Simulation summary

Task: estimate the PBEsol result for PtPd2Al (space group Fmmm).
Answer: atomic volume 14.4 Å3/atom

Task: estimate the PBEsol result for Mg4WTe3O16 (space group C2, no. 5) ((001) in-plane biaxial strain of -3%).
Answer: electron band mass 0.51 m_e